{"compound": "Ca8La8Co7PdNb8O48", "space_group": "P1", "method": "HSE", "E_f [eV per atom]": -2.83}
{"compound": "InGa2Sb3", "space_group": "Cc", "method": "HSE", "calculated min. direct gap [eV]": 0.65}
{"compound": "Pd13Al2", "space_group": "P-1", "method": "GGA-PBEsol", "E_f [eV per atom]": -0.36}
{"compound": "GaTi6N3", "space_group": "P2_1/m", "method": "r²SCAN", "E_f [eV per atom]": -1.34}
{"compound": "Mn5Si2", "space_group": "P41212", "method": "r²SCAN", "remark": "the magnetic order is undecided", "net magnetic moment μ [μB/atom]": 0.14}
{"compound": "RbNiAsO4", "space_group": "R-3", "method": "r2SCAN+U", "mean atomic volume [Å3/atom]": 15.4}
{"compound": "Hf2V3Co(02-21)", "space_group": "R-3m", "method": "RPA, on RPBE's structures", "adsorption energy of CO in the random phase approximation [eV]": -3.79}
{"compound": "InVCl3", "space_group": "P63cm", "system": "(11-20) surface", "method": "r2SCAN+rVV10", "ionization potential (IP) [eV]": 4.89}
{"compound": "BaCeO3", "space_group": "Pm-3m", "system": "(110) surface", "method": "r2SCAN+rVV10", "specific surface energy [J/m2]": 0.88}
{"compound": "Bi2ZrO5", "space_group": "Pnma", "system": "interstitial Mg", "method": "r2SCAN, against HSE06's band edges", "position of the defect's donor level below E_CBM [eV]": 0.07, "depth of the defect's deepest level from the nearer band edge [eV]": 0.07}
{"compound": "MgHgS2", "space_group": "P-4m2", "method": "HSE", "position of the strongest Raman peak above 50 cm⁻¹ (HSE06) [cm^-1]": 60, "Raman scattering efficiency of the strongest peak above 50 cm⁻¹ (HSE06) [10⁻⁹ per cm and steradian]": 1457.6, "HSE06-calculated total Raman efficiency S_tot for shifts above 50 cm⁻¹ without LO lines [10⁻⁹ per cm and steradian]": 1740.6, "fraction of the total integrated Raman intensity in the strongest peak (HSE06) [%]": 84, "highest Γ-point phonon frequency without LO–TO splitting (HSE06) [cm^-1]": 342}
{"compound": "Zr4GaN2(10-10)", "space_group": "P6_3/mmc", "method": "GGA-PBEsol", "work function φ [eV]": 3.72}
{"compound": "FePt2Cu", "space_group": "I4/mmm", "method": "r²SCAN", "E_f [eV per atom]": -0.33}
{"compound": "NbRhP(013)", "space_group": "Pnma", "method": "r²SCAN", "specific surface energy [J/m2]": 2.02}
{"compound": "NiCu2Zn", "space_group": "P4/mmm", "method": "r²SCAN", "B0 [GPa]": 167}
{"compound": "KGaSi2S6", "space_group": "P1", "method": "HSE", "E_f [eV per atom]": -0.94}
{"compound": "BaTa2O6", "space_group": "Pbam", "method": "HSEsol", "mean atomic volume [Å3/atom]": 13.5}
{"compound": "MgCdZn2Se4", "space_group": "I-42m", "system": "anion: Se", "method": "HSE", "ΔE_rxn for hydrolytic decomposition yielding H2Se [eV per H₂O]": -0.21}
{"compound": "Cd16Zn16Se31S", "space_group": "Imm2", "method": "HSEsol", "mean atomic volume [Å3/atom]": 24.9}
{"compound": "Ni3Ga2TiO8", "space_group": "R-3m", "system": "neutral vacant oxygen site", "method": "r²SCAN", "net magnetic moment of the vacancy supercell relative to the pristine supercell [Bohr magnetons]": 0.00}
{"compound": "La-123 (Ba2LaCu3O7)", "method": "r2SCAN, with faces that a learned potential relaxed and DFT didn't", "formation energy of a 5 nm nanoparticle from MLIP-relaxed slabs (no DFT relaxation) [eV per atom]": -1.911}
{"compound": "Ho2InSe", "space_group": "P4/nmm", "method": "r²SCAN", "D_calc [g/cc]": 8.36, "energy relative to the most stable decomposition products [meV per atom]": 154, "Fermi-level density of states [per eV per atom]": 0.65}
{"compound": "GaAl2N3", "space_group": "Cm", "method": "r²SCAN", "rigidity modulus [GPa]": 126, "E-modulus [GPa]": 313}
{"compound": "Mg2Cd3TeS4", "space_group": "I-4m2", "method": "r2SCAN+rVV10", "D_calc [g/cc]": 4.16, "energy relative to the most stable decomposition products [meV per atom]": 51, "cohesive energy per atom [eV per atom]": 3.29}